Calculated properties

r²SCAN molecular dynamics gives the recoil ejection of F from the surface of initially clean asymmetric-dimer Ge(100)-p(2×2) with F added to a coverage of 3.1 × 10¹⁴ atoms/cm² (single recoil event of 5.156 eV, outermost F knocked outward at 0° to the surface normal, 1 F-Ge bond to the substrate, 1.28 nm² supercell at 0 K) a force pulling the F back (at 7.82 fs) of 3.28 eV/Å, a force pulling the F back (at 17.45 fs) of 2.40 eV/Å, a force pulling the F back (at 29.91 fs) of 1.17 eV/Å, a force pulling the F back (at 42.61 fs) of 0.62 eV/Å and a force pulling the F back (at 60.23 fs) of 0.27 eV/Å.